Computed values

Within r2SCAN-D4//PBE0-D3(BJ), the gas-phase reaction ScCp2Cl → ScCpCl + Cp (remark: not checked against measurements) is found to have a ΔH$_{rxn}$ at 298 K of 398.6 kJ mol⁻¹. Within PW6B95-D3(BJ)//ωB97X-D3(BJ), the gas-phase ligand-exchange reaction TaF$_5$ + Al(CH$_3$)$_2$Cl → TaClF$_4$ + Al(CH$_3$)$_2$F (remark: not checked against measurements) is found to have a heat of reaction ΔH at 298 K of 4.6 kJ mol⁻¹. the gas-phase reaction between RhCl(PF3)2 and SiH3 yielding Rh(PF3)2 and SiH3Cl by abstraction was studied in PBE0-D3(BJ)//ωB97X-D3(BJ) (remark: the same calculation in ωB97M-V missed its lab check on transition metals' reaction enthalpies), where its heat of reaction ΔH at 298 K equals -93.7 kJ mol⁻¹. the gas-phase reaction WF6 + Si(OCH3)(OSiH3)3 → W(CH3O)F5 + SiF(OSiH3)3 (second reactant: a molecular model of a methoxy group; surface modeled: silica) was studied in PW6B95-D3(BJ)//ωB97X-D3(BJ) (remark: not checked against measurements), where its heat of reaction ΔH at 298 K equals -59.4 kJ mol⁻¹. the gas-phase reaction B(iBu)3 → BH(iBu)2 + Me2C=CH2 was studied in ωB97M-V//PBE0-D3(BJ) (remark: not checked against measurements), where its heat of reaction at 298 K (ΔH, negative if exothermic) equals 116.2 kJ mol⁻¹, its Δ$_r$G (298 K, 1 bar) equals 58 kJ mol⁻¹, its Δ$_r$G (500 K, 1 bar) equals 17 kJ mol⁻¹ and its Δ$_r$G (700 K, 1 bar) equals -23 kJ mol⁻¹. Within r2SCAN-D4//PBE0-D3(BJ), the gas-phase reaction Ga(OMe)3 + H2O → Ga(OH)(OMe)2 + MeOH (remark: not checked against measurements) is found to have a heat of reaction at 298 K (ΔH, negative if exothermic) of -3.0 kJ mol⁻¹. Within PBE0-D3(BJ)//ωB97X-D3(BJ) (ωB97X-V for some structures), the gas-phase reaction MoCl5 + Si(NH2)4 → Mo(NHSi(NH2)3)Cl4 + HCl (second reactant: a molecular model of an amino group; surface modeled: silicon nitride) (remark: not checked against measurements; the new group bends back onto the metal, which a surface may not allow) is found to have a heat of reaction ΔH at 298 K of -64.7 kJ mol⁻¹. Within r2SCAN-D4//ωB97X-D3(BJ), the gas-phase ligand exchange Ga(CH3)3 + SiH3N(CH3)2 → Ga(N(CH3)2)(CH3)2 + SiH3CH3 (remark: not checked against measurements) is found to have a heat of reaction ΔH at 298 K of -23.1 kJ mol⁻¹. Within CCSD(T)//PBE0-D3(BJ), the gas-phase reaction cyclo[CH2CH2CH2CHCH] → cyclo[CH2CH2CHCHCH] + H (remark: not checked against measurements) is found to have a ΔH$_{rxn}$ at 298 K of 352.0 kJ mol⁻¹. the gas-phase reaction InH3 + H2O → InH2(OH) + H2 was studied in ωB97M(2)//PBE0-D3(BJ) (remark: not checked against measurements), where its heat of reaction at 298 K (ΔH, negative if exothermic) equals -29.9 kJ mol⁻¹. Within r2SCAN-D4//ωB97X-D3(BJ), the gas-phase protolysis Rh(cod)Cp + CH3OH → Rh(CH3O)(cod) + CpH (cod: 1,5-cyclooctadiene) (remark: the same calculation in ωB97M-V missed its lab check on transition metals' reaction enthalpies) is found to have a heat of reaction ΔH at 298 K of 145.5 kJ mol⁻¹. the gas-phase reaction AlH2F → AlH + HF was studied in optB88-vdW//PBE0-D3(BJ) (remark: the same calculation in ωB97M-V missed its lab check), where its ΔH$_{rxn}$ at 298 K equals 301.2 kJ mol⁻¹.